CH3CHOH adsorbed on Mo(110) precovered with 10.7 CO per nm², 1.12 nm² cell | RPBE//rev-vdW-DF2 (remark: the same calculation in rev-vdW-DF2 missed its lab check on clean surfaces; includes a transfer of charge that depends on the cell, and is probably overstated; it binds differently on the clean surface) | change in adsorption energy from the clean surface (positive if weaker): 0.58 eV
Al(CH₃)₃ adsorbed on Al-precovered Rh(111) with 11.9 Al atoms per nm², periodic surface cell of 1.01 square nanometres | r2SCAN+rVV10//rev-vdW-DF2 (remark: the same calculation in rev-vdW-DF2 missed its lab check on clean surfaces; an adsorbed state may be short-lived; the search may have missed a lower arrangement of the layer; the slab's lower magnetic state isn't used; it binds differently on the clean surface) | change in adsorption energy from the clean surface (positive if weaker): 2.01 eV
adsorbed CHOH on Ru(101̄5) bearing 1.2 preadsorbed 2,3-dimethylbutadiene (dmbd) molecules per nm², 1.69 nm² cell, dmbd: 2,3-dimethylbutadiene | r2SCAN+rVV10//rev-vdW-DF2 (remark: the same calculation in rev-vdW-DF2 missed its lab check on clean surfaces; the clean surface's cell may differ in width) | change in adsorption energy from the clean surface (positive if weaker): -0.11 eV
HCOO on acac-precovered Ir(211) (1.6 acac/nm²), 1.82 nm² cell, acac: acetylacetonate | RPBE//rev-vdW-DF2 (remark: the same calculation in rev-vdW-DF2 missed its lab check on clean surfaces; the layer rearranges into a lower form than its reference; the search may have missed a lower arrangement of the layer; the clean surface's cell may differ in width) | change in adsorption energy from the clean surface (positive if weaker): 0.09 eV